{"compound": "amorphous Si3N4 at surface coverages of 4.3 nm⁻² for NH2 and 4.3 nm⁻² for NH", "system": "band of the N-H stretch of hydrogen-bonded NH bonded to two Si (2 modes per cell), 1.2 nm² per periodic cell", "method": "PBEsol", "remark": "such values missed their lab check in r2SCAN+rVV10; one small patch, and a learned potential made the glass", "intensity-weighted harmonic frequency ΣI_iω_i/ΣI_i [cm⁻¹]": 3263}
{"compound": "diamond cubic Si", "space_group": "Fd-3m", "system": "N on Si's site, charge -1, C3v symmetry, local vibrational mode: the only one, 2-fold degenerate", "method": "HSE06 at r2SCAN's lattice", "harmonic wavenumber for a supercell of 64 lattice sites with single-k-point sampling [cm⁻¹]": 703}
{"compound": "α-cristobalite SiO2(101) with a single-silanol density of 4.9 nm⁻²", "system": "band of the Si-O stretch of OH bonded to Hf and Si (mixed with the motion of the slab's own bonds; one mode per cell) at the reacting site after the step O-HfCl3* + H2S → O-HfCl2(SH)* + HCl (earlier: HfCl4 binds at O-H and loses Cl as HCl), 1.6 nm² per periodic cell", "method": "r2SCAN+rVV10", "remark": "such values missed their lab check in r2SCAN+rVV10; the product may have lower forms", "harmonic frequency ω [cm⁻¹]": 824, "harmonic frequency of the deuterated isotopologue (D replacing H) [cm⁻¹]": 799}
{"compound": "aluminum nitride (AlN)", "system": "vacancy–hydrogen complex (V(N)–H(i)), charge 0, Cs symmetry, local vibrational mode: the 2nd highest of 3, a bend or wag of H across its bonds to Al and Al", "method": "PBEsol at r2SCAN's lattice", "harmonic frequency ω [cm⁻¹]": 1139}
{"compound": "hydroxylated α-Al2O3(0001) with terminal and bridging OH densities of 5.1 and 5.1 nm⁻²", "system": "band of the bend of OH bonded to three Al (the higher in wavenumber of 2 such; 7 modes per cell), 1.4 nm² per periodic cell", "method": "r2SCAN+rVV10", "remark": "such values missed their lab check in r2SCAN+rVV10", "intensity-weighted harmonic frequency ΣI_iω_i/ΣI_i [cm⁻¹]": 1081, "harmonic frequency of the deuterated isotopologue (D replacing H) [cm⁻¹]": 779}
{"compound": "4H-silicon carbide", "space_group": "#186", "system": "titanium–nitrogen complex (Ti(Si)–N(i)), 4H polytype, charge -1, Cs symmetry, local vibrational mode: the 2nd highest of 4, an asymmetric Si-N-Ti stretch", "method": "r²SCAN", "harmonic frequency ω [cm⁻¹]": 1028, "harmonic LVM frequency (defect nitrogen as ¹⁵N instead of ¹⁴N) [cm⁻¹]": 1013, "harmonic LVM frequency ω with ¹³C instead of ¹²C at one C neighbor 1.38 Å from the defect N atom [cm⁻¹]": 1015}
{"compound": "gallium arsenide (GaAs)", "system": "beryllium–hydrogen complex (Be(Ga)–H(i)), charge 0, C3v symmetry, local vibrational mode: the 4th highest of 4", "method": "r²SCAN", "harmonic frequency ω [cm⁻¹]": 328}
{"compound": "wurtzite ZnO", "space_group": "P63mc", "system": "Li on Zn's site next to N on O's site, charge -1, C3v symmetry, local vibrational mode: the highest of 4, 2-fold degenerate", "method": "RPBE at r2SCAN's lattice", "remark": "its lab check passed, but had no case like this", "harmonic frequency ω [cm⁻¹]": 622}
{"compound": "bare ruthenium (0001) substrate", "system": "band of the antisymmetric Ru-N stretch of NH bonded to N and two Ru (mixed with the skeletal bend at NH bonded to N and two Ru; one mode per cell) at the reacting site after the step N2H4 → NHNH2* + H* (N2H4 dissociates at a bond to H), 1.0 nm² per periodic cell", "method": "PBEsol", "remark": "such values missed their lab check in r2SCAN+rVV10; the product may have lower forms", "harmonic frequency ω [cm⁻¹]": 363}
{"compound": "W(110), with half a layer of O in threefold hollows (2×1)", "system": "band of the antisymmetric W-O stretch of O bonded to three W (the higher in wavenumber of 2 such; 8 modes per cell), 1.1 nm² per periodic cell", "method": "r2SCAN+rVV10", "remark": "such values missed their lab check in r2SCAN+rVV10", "intensity-weighted harmonic frequency ΣI_iω_i/ΣI_i [cm⁻¹]": 439}
{"compound": "IGZO (InGaZnO4)", "space_group": "#10", "system": "silicon–vacancy complex (Si(Ga)–V(In)), Ga and Zn ordered in rows, charge -2, C1 symmetry, local vibrational mode: the 4th highest of 4, mainly a stretch of O-Si", "method": "r²SCAN", "remark": "its lab check passed, but had no case like this", "harmonic frequency ω [cm⁻¹]": 780, "wavenumber ν̃ in the harmonic approximation (Si-30 replacing Si-28 on the defect's Si site) [cm⁻¹]": 776, "harmonic vibrational frequency with ¹⁸O substituted for ¹⁶O at an O site 1.68 Å from the defect Si atom [cm⁻¹]": 756}
{"compound": "H-terminated Ge(110) (apart from the reaction site)", "system": "band of the bend of GeH bonded to three Ge (6 modes per cell) at the reacting site after the step H2S(g) → SH* + H* (at two bonded surface atoms (bare Ge and bare Ge)), 1.4 nm² per periodic cell", "method": "rev-vdW-DF2", "remark": "the product may have lower forms", "intensity-weighted harmonic frequency ΣI_iω_i/ΣI_i [cm⁻¹]": 531}